Computed values

m-HfO2(010) between two W(110) contacts (5.6 extra O/nm²), Hf atom (bonded to 6 O at 1.96 to 2.61 Å; 2.8 Å from the defect's centre; 2.8 Å into the monoclinic HfO2(010) from the electrode's outer plane) at an O vacancy (3.9 Å into the monoclinic HfO2(010) from the electrode's outer plane) in a stack
functional: PBEsol ΔSCF on r2SCAN geometries
remark: atoms' shifts narrowly missed their lab check; one small model of the interface; includes a wider rearrangement of the stack; a final state screened by an electron from the metal, up to 1 eV under the poorly screened one; the oxide's binding energies are probably too high
Hf 4f binding-energy shift from gaseous HfF4 (Fermi-level reference for the solid, vacuum-level reference for the gas): -9.31 eV

monoclinic-phase HfO2(001) capacitor with Ti3AlC(001) electrodes, Hf atom (bonded to 4 O at 1.96 to 2.34 Å, 1 Al at 3.05 Å and 1 La at 3.33 Å; bonded to the added La; 2.8 Å into the monoclinic HfO2(001) from the electrode's outer plane) at La on Ti's site (0.5 Å outside the electrode's outer plane) in a stack
functional: r2SCAN ΔSCF
remark: atoms' shifts narrowly missed their lab check; one small model of the interface; atoms move off their sites; the stack's own moments are left out; a final state screened by an electron from the metal, up to 1 eV under the poorly screened one; the oxide's binding energies are probably too high
Hf 4f binding-energy shift from gaseous HfF4 (Fermi-level reference for the solid, vacuum-level reference for the gas): -9.14 eV

orthorhombic Hf0.5Zr0.5O2 sandwiched between two TiN(111) electrodes with 5.6 extra O/nm², Hf atom (bonded to 6 O at 2.05 to 2.43 Å and 1 N at 2.09 Å; bonded to the added N; 2.8 Å into the orthorhombic Hf0.5Zr0.5O2 from the electrode's outer plane that the polarization points towards) at N on O's site (1.5 Å outside the electrode's outer plane that the polarization points towards) in a stack
functional: PBEsol ΔSCF on r2SCAN geometries
remark: atoms' shifts narrowly missed their lab check; one small model of the interface; the oxide has a head-to-head domain wall; a final state screened by an electron from the metal, up to 1 eV under the poorly screened one; the oxide's binding energies are probably too high
Hf 4f binding-energy shift from gaseous HfF4 (Fermi-level reference for the solid, vacuum-level reference for the gas): -8.56 eV

Pt(111)/m-HfO2(010)/Pt(111) MIM stack, Hf atom (bonded to 5 O at 1.99 to 2.25 Å, 1 F at 2.11 Å and 1 Pt at 3.20 Å; bonded to the added F; 3.0 Å into the monoclinic HfO2(010) from the electrode's outer plane) at F on O's site (2.4 Å into the monoclinic HfO2(010) from the electrode's outer plane) in a stack
functional: LAK ΔSCF on r2SCAN geometries
remark: atoms' shifts narrowly missed their lab check; one small model of the interface; the oxide's binding energies are probably too high
Hf 4f binding-energy shift from gaseous HfF4 (Fermi-level reference for the solid, vacuum-level reference for the gas): -8.66 eV

monoclinic-phase HfO2(001) capacitor with TaC(001) electrodes, Hf atom (bonded to 4 O at 2.02 to 2.18 Å and 1 C at 2.34 Å; 1.8 Å from the defect's centre; 2.4 Å into the monoclinic HfO2(001) from the electrode's outer plane) at an O vacancy (2.1 Å into the monoclinic HfO2(001) from the electrode's outer plane) in a stack
functional: r2SCAN ΔSCF
remark: atoms' shifts narrowly missed their lab check; one small model of the interface; the stack has a lower, rebuilt form; atoms move off their sites; a final state screened by an electron from the metal, up to 1 eV under the poorly screened one; the oxide's binding energies are probably too high
Hf 4f binding-energy shift from gaseous HfF4 (Fermi-level reference for the solid, vacuum-level reference for the gas): -9.05 eV

(010)-oriented monoclinic HfO2 between two (001)-oriented TiN electrodes with O added at an areal density of 7.5 nm⁻², Hf atom (bonded to 5 O at 2.03 to 2.27 Å and 1 N at 2.05 Å; bonded to the added N; 3.0 Å into the monoclinic HfO2(010) from the electrode's outer plane) at N on O's site (1.5 Å into the monoclinic HfO2(010) from the electrode's outer plane) in a stack
functional: LAK ΔSCF on r2SCAN geometries
remark: atoms' shifts narrowly missed their lab check; one small model of the interface; includes a wider rearrangement of the stack; the oxide's binding energies are probably too high
Hf 4f binding-energy shift from gaseous HfF4 (Fermi-level reference for the solid, vacuum-level reference for the gas): -8.97 eV